Computed values

## Zn₃S₂Se(010) surface (Imm2), 17.3 Å thick layer
r2SCAN meta-GGA results
mean NN distance: 2.324 Å
height difference between the highest and lowest nuclei in the film: 15.79 Å
shortest interatomic contact: 2.259 Å